Relaxed structures from a DFT study of interstitial F at the 1/2⟨111⟩ screw dislocation in Ta (Im-3m)

They can include metastable forms and reference structures, such as a clean host or a free molecule. Learned potentials proposed many of the starting structures, and made any amorphous part.

The defect in the dipole's cell (FTa405), relaxed in PBEsol with the first 204 atoms held:
406
Lattice="20.1175 -20.9409 1.3583 20.1175 20.9409 -1.3583 0 0 8.5265" pbc="T T T"
Ta 27.516 10.471 -0.531
Ta 15.443 8.143 -0.408
Ta 23.479 8.151 -0.363
Ta 23.48 12.792 -0.355
Ta 19.458 5.823 -0.274
Ta 19.456 10.471 -0.34
Ta 19.476 1.164 -0.065
Ta 6.075 5.815 -0.018
Ta 15.485 -1.178 0.117
Ta 10.098 3.543 0.249
Ta 4.705 -1.177 0.336
Ta 10.095 8.146 0.263
Ta 11.452 -3.509 0.509
Ta 14.115 5.815 0.529
Ta 26.17 12.791 0.496
Ta 11.443 -8.153 0.598
Ta 18.118 8.146 0.607
Ta 22.138 10.472 0.596
Ta 8.746 1.156 0.714
Ta 4.737 3.485 0.741
Ta 22.137 5.828 0.661
Ta 18.129 3.491 0.756
Ta 7.401 -5.836 0.891
Ta 14.124 1.143 0.868
Ta 18.154 -1.172 1.024
Ta 8.749 5.826 1.104
Ta 18.168 -5.827 1.238
Ta 3.366 -3.504 1.169
Ta 7.351 -1.213 1.179
Ta 22.187 -12.796 1.279
Ta 18.167 -10.471 1.303
Ta 22.187 -8.145 1.292
Ta 14.141 -3.52 1.258
Ta 26.201 -10.47 1.424
Ta 14.135 -8.151 1.41
Ta 12.771 8.145 1.365
Ta 12.771 3.489 1.484
Ta 24.824 10.471 1.48
Ta 10.095 -5.832 1.634
Ta 10.096 -1.192 1.639
Ta 16.785 5.818 1.579
Ta 20.797 8.15 1.568
Ta 20.796 12.794 1.581
Ta 24.825 15.109 1.56
Ta 20.803 3.499 1.711
Ta 16.803 1.158 1.829
Ta 7.421 3.49 1.853
Ta 6.049 -3.521 2.023
Ta 20.829 -1.164 1.964
Ta 16.823 -3.507 2.117
Ta 12.84 -1.213 2.105
Ta 20.849 -10.471 2.239
Ta 20.847 -5.822 2.173
Ta 11.442 5.825 2.249
Ta 24.862 -12.799 2.291
Ta 16.826 -8.151 2.261
Ta 27.516 10.471 2.311
Ta 12.789 -5.837 2.379
Ta 6.066 1.143 2.444
Ta 15.443 8.143 2.435
Ta 23.479 8.151 2.48
Ta 19.456 10.471 2.502
Ta 23.48 12.792 2.488
Ta 11.444 1.152 2.59
Ta 15.453 3.483 2.594
Ta 19.458 5.823 2.568
Ta 8.746 -8.153 2.663
Ta 8.739 -3.509 2.764
Ta 19.476 1.164 2.777
Ta 6.075 5.815 2.825
Ta 19.502 -3.498 3.03
Ta 15.485 -1.178 2.959
Ta 23.519 -15.124 3.134
Ta 10.098 3.543 3.091
Ta 10.095 8.146 3.105
Ta 23.526 -10.471 3.228
Ta 19.508 -8.149 3.173
Ta 15.482 -5.833 3.197
Ta 4.705 -1.177 3.178
Ta 26.17 12.791 3.339
Ta 27.534 -12.796 3.361
Ta 11.443 -8.153 3.44
Ta 11.452 -3.509 3.352
Ta 14.115 5.815 3.371
Ta 18.118 8.146 3.449
Ta 22.138 10.472 3.438
Ta 22.137 5.828 3.503
Ta 8.746 1.156 3.556
Ta 4.737 3.485 3.583
Ta 18.129 3.491 3.598
Ta 7.401 -5.836 3.733
Ta 14.124 1.143 3.71
Ta 18.154 -1.172 3.866
Ta 8.749 5.826 3.946
Ta 3.366 -3.504 4.011
Ta 7.351 -1.213 4.021
Ta 22.187 -12.796 4.121
Ta 18.167 -10.471 4.145
Ta 22.187 -8.145 4.134
Ta 18.168 -5.827 4.08
Ta 14.141 -3.52 4.1
Ta 12.771 8.145 4.207
Ta 26.201 -10.47 4.266
Ta 14.135 -8.151 4.252
Ta 12.771 3.489 4.326
Ta 24.824 10.471 4.322
Ta 16.785 5.818 4.422
Ta 20.797 8.15 4.41
Ta 20.796 12.794 4.423
Ta 24.825 15.109 4.402
Ta 10.095 -5.832 4.476
Ta 10.096 -1.192 4.481
Ta 20.803 3.499 4.553
Ta 16.803 1.158 4.671
Ta 7.421 3.49 4.695
Ta 20.829 -1.164 4.806
Ta 6.049 -3.521 4.865
Ta 12.84 -1.213 4.947
Ta 20.846 -5.822 5.015
Ta 16.823 -3.507 4.959
Ta 24.862 -12.799 5.134
Ta 20.849 -10.471 5.081
Ta 16.826 -8.151 5.103
Ta 11.441 5.825 5.091
Ta 12.789 -5.837 5.221
Ta 27.516 10.471 5.153
Ta 6.066 1.143 5.286
Ta 15.443 8.143 5.277
Ta 23.479 8.151 5.322
Ta 19.456 10.471 5.344
Ta 23.48 12.792 5.33
Ta 11.444 1.152 5.432
Ta 15.453 3.483 5.436
Ta 19.458 5.823 5.41
Ta 8.746 -8.153 5.505
Ta 8.739 -3.509 5.606
Ta 19.476 1.164 5.619
Ta 6.075 5.815 5.667
Ta 15.485 -1.178 5.801
Ta 19.502 -3.498 5.872
Ta 10.098 3.543 5.934
Ta 10.094 8.146 5.947
Ta 23.519 -15.124 5.976
Ta 19.508 -8.149 6.015
Ta 15.482 -5.833 6.039
Ta 4.705 -1.177 6.02
Ta 23.526 -10.471 6.07
Ta 27.534 -12.796 6.204
Ta 11.452 -3.509 6.194
Ta 14.115 5.815 6.213
Ta 26.17 12.791 6.181
Ta 11.443 -8.153 6.282
Ta 22.137 5.828 6.345
Ta 18.118 8.146 6.291
Ta 22.138 10.472 6.28
Ta 8.746 1.156 6.398
Ta 4.736 3.485 6.425
Ta 18.129 3.491 6.441
Ta 7.401 -5.836 6.575
Ta 14.124 1.143 6.553
Ta 18.154 -1.172 6.708
Ta 8.749 5.826 6.788
Ta 18.168 -5.827 6.922
Ta 3.366 -3.504 6.854
Ta 14.141 -3.52 6.942
Ta 7.351 -1.213 6.863
Ta 22.187 -12.796 6.963
Ta 18.167 -10.471 6.987
Ta 22.187 -8.145 6.976
Ta 12.771 8.145 7.049
Ta 26.201 -10.47 7.108
Ta 14.135 -8.151 7.094
Ta 12.771 3.489 7.168
Ta 24.824 10.471 7.163
Ta 24.825 15.109 7.244
Ta 10.095 -5.832 7.318
Ta 10.096 -1.192 7.323
Ta 16.785 5.818 7.263
Ta 20.797 8.15 7.252
Ta 20.796 12.794 7.264
Ta 20.803 3.499 7.395
Ta 16.803 1.158 7.513
Ta 7.421 3.49 7.536
Ta 20.829 -1.164 7.649
Ta 6.049 -3.521 7.707
Ta 16.823 -3.507 7.802
Ta 12.839 -1.213 7.789
Ta 20.849 -10.471 7.924
Ta 16.826 -8.151 7.946
Ta 20.847 -5.822 7.858
Ta 11.442 5.825 7.933
Ta 24.862 -12.799 7.976
Ta 12.789 -5.837 8.063
Ta 6.066 1.143 8.128
Ta 8.746 -8.153 8.347
Ta 11.444 1.152 8.274
Ta 15.453 3.483 8.277
Ta 8.739 -3.509 8.448
Ta 19.502 -3.498 8.715
Ta 23.519 -15.124 8.819
Ta 23.526 -10.471 8.913
Ta 19.508 -8.149 8.858
Ta 15.482 -5.833 8.882
Ta 27.534 -12.796 9.046
Ta 20.81 17.439 -1.096
Ta 11.431 10.466 -0.604
Ta 15.446 12.792 -0.401
Ta 19.465 15.116 -0.252
Ta 23.477 3.509 -0.219
Ta 34.27 3.55 -0.108
Ta 19.486 19.774 -0.007
Ta 30.211 5.844 0.274
Ta 27.524 -3.493 0.414
Ta 36.957 -1.162 0.416
Ta 30.093 1.269 0.366
Ta 27.531 -8.15 0.534
Ta 26.168 8.155 0.491
Ta 14.106 10.466 0.472
Ta 26.152 3.529 0.639
Ta 18.12 12.796 0.616
Ta 22.142 15.114 0.681
Ta 31.556 -5.844 0.786
Ta 18.135 17.445 0.793
Ta 22.15 1.172 0.873
Ta 32.973 1.375 0.916
Ta 26.179 -1.142 1.024
Ta 32.909 5.859 1.025
Ta 22.175 -3.49 1.14
Ta 35.575 -3.489 1.139
Ta 31.513 -1.226 1.122
Ta 18.174 -15.109 1.223
Ta 28.862 8.159 1.304
Ta 14.134 -12.779 1.41
Ta 26.186 -5.817 1.367
Ta 28.827 3.54 1.408
Ta 12.773 12.788 1.373
Ta 3.388 1.16 1.49
Ta 24.817 5.837 1.543
Ta 16.781 10.469 1.509
Ta 10.092 -10.466 1.631
Ta 30.21 -8.155 1.632
Ta 35.625 1.193 1.585
Ta 16.788 15.121 1.599
Ta 30.2 -3.57 1.657
Ta 20.807 17.442 1.748
Ta 24.816 1.18 1.78
Ta 20.835 -19.776 1.911
Ta 34.234 -5.828 1.902
Ta 31.548 3.556 2.034
Ta 16.831 -17.427 2.099
Ta 24.847 -3.485 2.141
Ta 31.56 8.161 2.086
Ta 20.849 -15.118 2.15
Ta 28.875 -1.161 2.157
Ta 11.431 10.465 2.238
Ta 16.826 -12.787 2.258
Ta 24.86 -8.142 2.305
Ta 2.038 -1.171 2.282
Ta 34.244 -1.144 2.279
Ta 12.789 -10.466 2.434
Ta 27.51 5.846 2.366
Ta 15.447 12.793 2.442
Ta 28.875 -10.474 2.499
Ta 28.858 -5.835 2.487
Ta 38.283 1.175 2.471
Ta 27.466 1.217 2.621
Ta 23.478 3.508 2.624
Ta 19.463 15.118 2.589
Ta 34.267 3.542 2.736
Ta 32.892 -3.514 2.842
Ta 19.479 19.777 2.833
Ta 23.501 -1.158 2.908
Ta 19.507 -17.441 2.998
Ta 30.21 5.848 3.126
Ta 15.489 -15.093 3.194
Ta 19.511 -12.792 3.163
Ta 23.517 -5.819 3.161
Ta 30.187 1.212 3.166
Ta 15.481 -10.468 3.265
Ta 27.523 -3.496 3.254
Ta 36.925 -1.158 3.253
Ta 26.168 8.154 3.333
Ta 14.106 10.467 3.314
Ta 27.532 -8.149 3.375
Ta 26.159 3.524 3.481
Ta 18.12 12.794 3.459
Ta 22.141 15.114 3.523
Ta 31.554 -5.839 3.626
Ta 32.96 1.233 3.622
Ta 18.138 17.449 3.634
Ta 22.152 1.172 3.715
Ta 22.179 -17.45 3.945
Ta 31.534 -1.206 3.87
Ta 26.176 -1.143 3.863
Ta 32.906 5.855 3.87
Ta 22.175 -3.49 3.984
Ta 35.575 -3.491 3.98
Ta 18.175 -15.11 4.066
Ta 28.861 8.159 4.148
Ta 26.185 -5.82 4.209
Ta 28.848 3.527 4.244
Ta 12.771 12.785 4.214
Ta 14.138 -12.778 4.252
Ta 3.387 1.16 4.332
Ta 35.61 1.188 4.428
Ta 24.819 5.836 4.386
Ta 16.781 10.469 4.352
Ta 16.791 15.12 4.441
Ta 10.094 -10.467 4.473
Ta 30.211 -8.156 4.472
Ta 30.199 -3.553 4.489
Ta 24.82 1.18 4.618
Ta 20.81 17.44 4.589
Ta 34.235 -5.832 4.742
Ta 20.835 -19.778 4.753
Ta 16.835 -17.429 4.943
Ta 31.577 3.52 4.86
Ta 31.558 8.162 4.931
Ta 20.85 -15.118 4.992
Ta 24.848 -3.486 4.986
Ta 28.843 -1.158 4.986
Ta 16.829 -12.786 5.101
Ta 24.86 -8.144 5.148
Ta 2.036 -1.173 5.123
Ta 34.233 -1.159 5.103
Ta 11.431 10.465 5.08
Ta 27.513 5.844 5.208
Ta 12.789 -10.465 5.276
Ta 28.875 -10.473 5.341
Ta 28.858 -5.839 5.325
Ta 38.28 1.174 5.309
Ta 15.446 12.793 5.284
Ta 19.465 15.117 5.433
Ta 27.458 1.22 5.461
Ta 23.48 3.508 5.465
Ta 34.285 3.56 5.572
Ta 32.892 -3.535 5.68
Ta 19.484 19.775 5.672
Ta 19.507 -17.441 5.839
Ta 23.502 -1.157 5.751
Ta 15.487 -15.096 6.033
Ta 19.512 -12.792 6.005
Ta 23.517 -5.818 6.003
Ta 30.172 1.215 5.992
Ta 30.211 5.842 5.963
Ta 15.481 -10.469 6.107
Ta 27.519 -3.502 6.094
Ta 36.924 -1.162 6.094
Ta 27.532 -8.148 6.218
Ta 26.169 8.154 6.175
Ta 14.106 10.466 6.156
Ta 26.158 3.528 6.321
Ta 18.12 12.794 6.301
Ta 32.975 1.278 6.367
Ta 22.142 15.114 6.365
Ta 31.554 -5.842 6.469
Ta 18.148 17.441 6.476
Ta 31.42 -1.316 6.577
Ta 22.149 1.172 6.557
Ta 26.183 -1.145 6.71
Ta 32.902 5.848 6.713
Ta 22.178 -17.449 6.787
Ta 22.175 -3.49 6.825
Ta 35.591 -3.512 6.814
Ta 18.173 -15.11 6.907
Ta 28.863 8.158 6.99
Ta 14.135 -12.782 7.095
Ta 26.183 -5.819 7.05
Ta 28.842 3.534 7.083
Ta 12.773 12.785 7.056
Ta 3.388 1.16 7.174
Ta 24.817 5.837 7.226
Ta 16.781 10.468 7.194
Ta 10.093 -10.467 7.316
Ta 30.21 -8.157 7.316
Ta 30.182 -3.58 7.339
Ta 35.628 1.194 7.267
Ta 16.793 15.119 7.286
Ta 24.815 1.18 7.46
Ta 20.835 -19.776 7.595
Ta 34.234 -5.829 7.588
Ta 31.552 3.503 7.694
Ta 16.837 -17.427 7.784
Ta 20.849 -15.118 7.834
Ta 24.845 -3.487 7.827
Ta 28.87 -1.139 7.841
Ta 31.558 8.164 7.772
Ta 16.828 -12.786 7.942
Ta 34.346 -1.213 7.949
Ta 24.86 -8.144 7.99
Ta 2.038 -1.171 7.966
F 32.498 -0.125 7.98
Ta 27.509 5.848 8.048
Ta 12.789 -10.466 8.117
Ta 28.874 -10.474 8.184
Ta 28.855 -5.841 8.169
Ta 38.283 1.176 8.151
Ta 27.44 1.221 8.302
Ta 32.889 -3.529 8.534
Ta 23.501 -1.158 8.593
Ta 19.507 -17.44 8.684
Ta 19.511 -12.791 8.847
Ta 23.517 -5.819 8.846
Ta 15.485 -15.094 8.879
Ta 15.481 -10.468 8.949
Ta 22.178 -17.449 9.63

The defect in the dipole's cell (FTa405), relaxed in PBEsol with the first 204 atoms held:
406
Lattice="20.1175 -20.9409 1.3583 20.1175 20.9409 -1.3583 0 0 8.5265" pbc="T T T"
Ta 15.443 8.143 -0.408
Ta 23.48 12.792 -0.355
Ta 19.458 5.823 -0.274
Ta 19.456 10.471 -0.34
Ta 6.075 5.815 -0.018
Ta 15.485 -1.178 0.117
Ta 10.098 3.543 0.249
Ta 4.705 -1.177 0.336
Ta 10.095 8.146 0.263
Ta 11.452 -3.509 0.509
Ta 14.115 5.815 0.529
Ta 26.17 12.791 0.496
Ta 11.443 -8.153 0.598
Ta 18.118 8.146 0.607
Ta 22.138 10.472 0.596
Ta 8.746 1.156 0.714
Ta 4.737 3.485 0.741
Ta 22.138 15.115 0.682
Ta 18.129 3.491 0.756
Ta 7.401 -5.836 0.891
Ta 14.124 1.143 0.868
Ta 18.154 -1.172 1.024
Ta 8.749 5.826 1.104
Ta 18.168 -5.827 1.238
Ta 3.366 -3.504 1.169
Ta 7.351 -1.213 1.179
Ta 22.187 -12.796 1.279
Ta 18.167 -10.471 1.303
Ta 22.187 -8.145 1.292
Ta 14.141 -3.52 1.258
Ta 14.135 -8.151 1.41
Ta 12.771 8.145 1.365
Ta 3.385 1.16 1.489
Ta 12.771 3.489 1.484
Ta 16.779 10.472 1.513
Ta 24.824 10.471 1.48
Ta 10.095 -5.832 1.634
Ta 10.096 -1.192 1.639
Ta 16.785 5.818 1.579
Ta 20.797 8.15 1.568
Ta 20.796 12.794 1.581
Ta 24.825 15.109 1.56
Ta 16.803 1.158 1.829
Ta 7.421 3.49 1.853
Ta 6.049 -3.521 2.023
Ta 20.845 -15.119 2.147
Ta 16.823 -3.507 2.117
Ta 12.84 -1.213 2.105
Ta 20.849 -10.471 2.239
Ta 11.442 5.825 2.249
Ta 24.862 -12.799 2.291
Ta 16.826 -8.151 2.261
Ta 2.035 -1.172 2.281
Ta 12.789 -5.837 2.379
Ta 6.066 1.143 2.444
Ta 15.443 8.143 2.435
Ta 19.456 10.471 2.502
Ta 23.48 12.792 2.488
Ta 11.444 1.152 2.59
Ta 15.453 3.483 2.594
Ta 19.458 5.823 2.568
Ta 8.746 -8.153 2.663
Ta 8.739 -3.509 2.764
Ta 6.075 5.815 2.825
Ta 19.502 -3.498 3.03
Ta 15.485 -1.178 2.959
Ta 23.519 -15.124 3.134
Ta 10.098 3.543 3.091
Ta 10.095 8.146 3.105
Ta 19.509 -12.793 3.16
Ta 23.526 -10.471 3.228
Ta 19.508 -8.149 3.173
Ta 15.482 -5.833 3.197
Ta 4.705 -1.177 3.178
Ta 15.481 -10.47 3.261
Ta 26.17 12.791 3.339
Ta 27.534 -12.796 3.361
Ta 11.443 -8.153 3.44
Ta 11.452 -3.509 3.352
Ta 14.115 5.815 3.371
Ta 18.118 8.146 3.449
Ta 22.138 10.472 3.438
Ta 22.138 15.115 3.524
Ta 8.746 1.156 3.556
Ta 4.737 3.485 3.583
Ta 18.129 3.491 3.598
Ta 7.401 -5.836 3.733
Ta 14.124 1.143 3.71
Ta 22.175 -17.45 3.944
Ta 18.154 -1.172 3.866
Ta 8.749 5.826 3.946
Ta 3.366 -3.504 4.011
Ta 7.351 -1.213 4.021
Ta 22.187 -12.796 4.121
Ta 18.167 -10.471 4.145
Ta 22.187 -8.145 4.134
Ta 18.168 -5.827 4.08
Ta 14.141 -3.52 4.1
Ta 12.771 8.145 4.207
Ta 14.135 -8.151 4.252
Ta 3.385 1.16 4.331
Ta 12.771 3.489 4.326
Ta 24.824 10.471 4.322
Ta 16.785 5.818 4.422
Ta 20.797 8.15 4.41
Ta 16.779 10.472 4.355
Ta 20.796 12.794 4.423
Ta 24.825 15.109 4.402
Ta 10.095 -5.832 4.476
Ta 10.096 -1.192 4.481
Ta 16.803 1.158 4.671
Ta 7.421 3.49 4.695
Ta 6.049 -3.521 4.865
Ta 12.84 -1.213 4.947
Ta 20.845 -15.119 4.989
Ta 16.823 -3.507 4.959
Ta 24.862 -12.799 5.134
Ta 20.849 -10.471 5.081
Ta 16.826 -8.151 5.103
Ta 2.035 -1.172 5.123
Ta 11.441 5.825 5.091
Ta 12.789 -5.837 5.221
Ta 6.066 1.143 5.286
Ta 15.443 8.143 5.277
Ta 19.456 10.471 5.344
Ta 23.48 12.792 5.33
Ta 11.444 1.152 5.432
Ta 15.453 3.483 5.436
Ta 19.458 5.823 5.41
Ta 8.746 -8.153 5.505
Ta 8.739 -3.509 5.606
Ta 6.075 5.815 5.667
Ta 15.485 -1.178 5.801
Ta 19.502 -3.498 5.872
Ta 10.098 3.543 5.934
Ta 10.094 8.146 5.947
Ta 23.519 -15.124 5.976
Ta 19.509 -12.793 6.002
Ta 19.508 -8.149 6.015
Ta 15.482 -5.833 6.039
Ta 4.705 -1.177 6.02
Ta 15.481 -10.47 6.103
Ta 23.526 -10.471 6.07
Ta 27.534 -12.796 6.204
Ta 11.452 -3.509 6.194
Ta 14.115 5.815 6.213
Ta 26.17 12.791 6.181
Ta 11.443 -8.153 6.282
Ta 18.118 8.146 6.291
Ta 22.138 10.472 6.28
Ta 8.746 1.156 6.398
Ta 4.736 3.485 6.425
Ta 18.129 3.491 6.441
Ta 22.138 15.115 6.365
Ta 7.401 -5.836 6.575
Ta 14.124 1.143 6.553
Ta 18.154 -1.172 6.708
Ta 22.175 -17.45 6.786
Ta 8.749 5.826 6.788
Ta 18.168 -5.827 6.922
Ta 3.366 -3.504 6.854
Ta 14.141 -3.52 6.942
Ta 7.351 -1.213 6.863
Ta 22.187 -12.796 6.963
Ta 18.167 -10.471 6.987
Ta 22.187 -8.145 6.976
Ta 12.771 8.145 7.049
Ta 14.135 -8.151 7.094
Ta 3.385 1.16 7.173
Ta 12.771 3.489 7.168
Ta 16.779 10.472 7.197
Ta 24.824 10.471 7.163
Ta 24.825 15.109 7.244
Ta 10.095 -5.832 7.318
Ta 10.096 -1.192 7.323
Ta 16.785 5.818 7.263
Ta 20.797 8.15 7.252
Ta 20.796 12.794 7.264
Ta 16.803 1.158 7.513
Ta 7.421 3.49 7.536
Ta 6.049 -3.521 7.707
Ta 20.845 -15.119 7.831
Ta 16.823 -3.507 7.802
Ta 12.839 -1.213 7.789
Ta 20.849 -10.471 7.924
Ta 16.826 -8.151 7.946
Ta 11.442 5.825 7.933
Ta 24.862 -12.799 7.976
Ta 2.035 -1.172 7.965
Ta 12.789 -5.837 8.063
Ta 6.066 1.143 8.128
Ta 8.746 -8.153 8.347
Ta 11.444 1.152 8.274
Ta 15.453 3.483 8.277
Ta 8.739 -3.509 8.448
Ta 19.502 -3.498 8.715
Ta 23.519 -15.124 8.819
Ta 19.508 -12.793 8.845
Ta 15.481 -10.47 8.946
Ta 23.526 -10.471 8.913
Ta 19.508 -8.149 8.858
Ta 15.482 -5.833 8.882
Ta 27.534 -12.796 9.046
Ta 22.175 -17.45 9.629
Ta 20.807 17.439 -1.117
Ta 11.429 10.468 -0.616
Ta 27.515 10.475 -0.513
Ta 27.499 5.858 -0.367
Ta 15.444 12.791 -0.428
Ta 23.475 8.155 -0.342
Ta 19.464 15.115 -0.275
Ta 34.307 3.539 -0.211
Ta 19.475 1.162 -0.05
Ta 23.474 3.509 -0.15
Ta 19.483 19.771 -0.056
Ta 27.473 1.204 -0.01
Ta 23.499 -1.16 0.129
Ta 36.924 -1.165 0.287
Ta 32.948 1.194 0.325
Ta 27.523 -3.486 0.425
Ta 30.196 5.852 0.398
Ta 26.165 8.16 0.539
Ta 14.106 10.466 0.462
Ta 18.121 12.793 0.602
Ta 31.55 -5.839 0.739
Ta 31.602 -1.272 0.693
Ta 22.133 5.83 0.692
Ta 18.137 17.442 0.73
Ta 26.145 3.518 0.77
Ta 22.151 1.172 0.926
Ta 30.126 1.37 0.876
Ta 35.584 -3.494 1.038
Ta 32.908 5.831 1.018
Ta 26.152 -1.157 1.14
Ta 18.169 -15.113 1.196
Ta 22.173 -3.494 1.167
Ta 12.768 12.786 1.345
Ta 14.133 -12.784 1.4
Ta 26.2 -10.471 1.423
Ta 26.192 -5.818 1.368
Ta 35.615 1.18 1.415
Ta 28.863 8.168 1.361
Ta 30.209 -8.151 1.612
Ta 30.204 -3.531 1.588
Ta 28.793 3.578 1.647
Ta 24.811 5.84 1.611
Ta 16.793 15.117 1.556
Ta 10.093 -10.464 1.651
Ta 20.801 3.497 1.736
Ta 20.808 17.439 1.725
Ta 34.238 -5.831 1.849
Ta 20.83 -19.78 1.882
Ta 24.819 1.18 1.894
Ta 16.839 -17.437 2.026
Ta 20.826 -1.165 1.986
Ta 34.232 -1.149 2.02
Ta 31.563 3.496 2.144
Ta 31.558 8.162 2.117
Ta 16.826 -12.786 2.245
Ta 20.844 -5.824 2.181
Ta 24.835 -3.496 2.186
Ta 11.43 10.468 2.227
Ta 24.861 -8.145 2.311
Ta 28.762 -1.216 2.271
F 30.624 -0.148 2.294
Ta 27.514 10.475 2.329
Ta 12.79 -10.466 2.436
Ta 38.281 1.166 2.388
Ta 15.444 12.793 2.414
Ta 28.873 -10.471 2.494
Ta 28.867 -5.829 2.466
Ta 27.499 5.862 2.476
Ta 23.475 8.155 2.501
Ta 34.318 3.554 2.63
Ta 19.463 15.116 2.568
Ta 32.915 -3.525 2.742
Ta 23.473 3.508 2.692
Ta 19.475 1.163 2.792
Ta 27.478 1.203 2.844
Ta 19.484 19.772 2.785
Ta 19.508 -17.443 2.965
Ta 23.498 -1.159 2.974
Ta 15.486 -15.095 3.148
Ta 36.925 -1.166 3.125
Ta 23.518 -5.819 3.172
Ta 33.031 1.233 3.225
Ta 30.203 5.844 3.244
Ta 27.506 -3.512 3.273
Ta 14.105 10.467 3.304
Ta 27.534 -8.147 3.368
Ta 26.164 8.161 3.381
Ta 18.121 12.793 3.445
Ta 22.133 5.83 3.535
Ta 31.552 -5.832 3.58
Ta 26.141 3.518 3.613
Ta 18.135 17.443 3.571
Ta 31.675 -1.31 3.767
Ta 22.151 1.171 3.768
Ta 35.589 -3.504 3.876
Ta 30.156 1.26 3.949
Ta 32.914 5.834 3.858
Ta 18.171 -15.111 4.039
Ta 22.173 -3.493 4.009
Ta 26.178 -1.154 3.991
Ta 14.133 -12.783 4.242
Ta 26.191 -5.819 4.215
Ta 28.863 8.165 4.204
Ta 12.767 12.785 4.187
Ta 26.2 -10.471 4.265
Ta 35.628 1.189 4.266
Ta 30.204 -3.526 4.433
Ta 16.792 15.114 4.398
Ta 10.093 -10.463 4.494
Ta 30.209 -8.15 4.453
Ta 28.788 3.565 4.492
Ta 24.812 5.84 4.454
Ta 20.801 3.497 4.578
Ta 20.807 17.438 4.567
Ta 20.831 -19.779 4.725
Ta 34.235 -5.835 4.689
Ta 24.819 1.178 4.734
Ta 20.829 -1.165 4.829
Ta 16.844 -17.433 4.871
Ta 34.276 -1.171 4.884
Ta 20.844 -5.824 5.023
Ta 24.845 -3.486 5.029
Ta 31.54 3.508 4.988
Ta 31.559 8.16 4.957
Ta 16.825 -12.787 5.087
Ta 28.869 -1.16 5.126
Ta 11.429 10.467 5.068
Ta 24.86 -8.145 5.153
Ta 38.28 1.166 5.233
Ta 27.516 10.474 5.171
Ta 12.79 -10.467 5.278
Ta 28.873 -10.472 5.336
Ta 28.866 -5.827 5.311
Ta 27.502 5.857 5.321
Ta 23.475 8.155 5.342
Ta 15.444 12.79 5.257
Ta 19.464 15.115 5.41
Ta 23.475 3.507 5.535
Ta 34.302 3.535 5.475
Ta 32.911 -3.519 5.585
Ta 19.475 1.162 5.634
Ta 19.485 19.773 5.628
Ta 27.489 1.195 5.679
Ta 19.508 -17.443 5.808
Ta 23.501 -1.157 5.813
Ta 15.488 -15.096 5.994
Ta 23.52 -5.818 6.016
Ta 36.928 -1.167 5.976
Ta 32.936 1.185 6.025
Ta 27.525 -3.488 6.109
Ta 30.2 5.848 6.084
Ta 14.105 10.466 6.146
Ta 27.533 -8.146 6.21
Ta 26.164 8.161 6.223
Ta 18.12 12.793 6.287
Ta 31.548 -5.835 6.424
Ta 22.132 5.831 6.376
Ta 18.136 17.444 6.415
Ta 31.566 -1.232 6.477
Ta 26.147 3.516 6.454
Ta 22.151 1.17 6.61
Ta 35.588 -3.5 6.721
Ta 30.165 1.227 6.694
Ta 32.914 5.836 6.697
Ta 26.178 -1.152 6.833
Ta 18.17 -15.111 6.881
Ta 22.175 -3.492 6.85
Ta 28.861 8.167 7.046
Ta 12.768 12.786 7.029
Ta 14.134 -12.783 7.084
Ta 26.199 -10.471 7.108
Ta 26.196 -5.815 7.056
Ta 35.608 1.179 7.103
Ta 16.791 15.118 7.241
Ta 10.093 -10.462 7.335
Ta 30.208 -8.15 7.294
Ta 30.207 -3.512 7.275
Ta 28.806 3.554 7.324
Ta 24.812 5.84 7.294
Ta 20.802 3.497 7.42
Ta 34.235 -5.833 7.529
Ta 20.83 -19.779 7.567
Ta 24.816 1.18 7.575
Ta 16.836 -17.437 7.713
Ta 20.827 -1.165 7.671
Ta 34.235 -1.178 7.711
Ta 31.558 3.531 7.817
Ta 31.558 8.16 7.801
Ta 16.825 -12.788 7.929
Ta 20.845 -5.824 7.864
Ta 24.848 -3.491 7.87
Ta 24.861 -8.143 7.995
Ta 28.865 -1.144 7.951
Ta 12.79 -10.467 8.121
Ta 28.867 -5.825 8.15
Ta 38.277 1.165 8.075
Ta 28.872 -10.471 8.178
Ta 32.919 -3.545 8.421
Ta 19.506 -17.444 8.651
Ta 15.484 -15.1 8.832
Ta 23.518 -5.819 8.857
Ta 27.534 -8.146 9.052
